With v2-sregTM, we obtain for NbPt9Ga2 [P4/mmm] an average DOS within approximately ±0.4 eV of the Fermi level of 0.451 states/eV per atom. Calculations on the HfPd5In4 (110) surface [P4/mmm, No. 123] (7.0 Å film) with r2SCAN meta-GGA (remark: doubtful) yield an average DOS within approximately ±0.2 eV of the Fermi level of 0.525 states/eV per atom. Calculations on a silver dopant on a titanium site in ordered Hf0.5Ti0.5B2 [I-4m2, No. 119] (1 in 9) with r2SCAN meta-GGA (remark: doubtful) yield a substitution energy E_sub of 6.80 eV. With r2SCAN meta-GGA, we obtain for ZrTa3W8 [P3m1, No. 156] a bulk modulus B0 of 255 GPa. With r2SCAN+D3(BJ), we obtain for a neutral bismuth-site vacancy (site 2 of 2) in InBi4Se7 [P-3m1, No. 164] (36-atom cell) an average outward movement of the atoms coordinating the defect site of 0.137 angstrom and a displacement d_max of the most displaced host atom of 0.222 angstrom. Calculations on a film with its surfaces parallel to the (110) planes of Yb2Si2O7 (ytterbium disilicate) (about 11 Å thick, with Se for the outermost O) with HSE06 hybrid DFT (remark: 4f levels left out) yield a computed min. direct gap of 4.826 eV. Calculations on a scandium dopant on a tantalum site in TaFeAs [Pnma, No. 62] (1 in 8) with HSE06 hybrid DFT yield a substitution energy E_sub of -1.31 eV. Calculations on a (0001) film of Fe2Co3 (about 10 Å thick ({111} on the underlying cubic axes), with Mn for the outermost Fe) with DFT (PBEsol) (remark: doubtful) yield a magnetic moment of 0.40 μB/atom. With HSE06 hybrid DFT, we obtain for a nitrogen dopant on an oxygen site (next to 1 Fe) in K2NaFeO3 [Cmme, No. 67] (1 in 12) a substitution energy E_sub of 4.88 eV. Calculations on the (110) surface of Cd3HgSe4 [Pmn21] (11.3 Å film) with vdW-DF2 yield an EA of 5.03 eV. Calculations on Ge substituting for Ga (12-fold site) in YCu4Ga6 [P-6m2] (1 in 18) with DFT (PBEsol) yield a substitution energy E_sub of 0.42 eV. Calculations on NbVW2O10 [C2, No. 5] with r2SCAN meta-GGA yield a V/N of 12.0 Å^3/atom.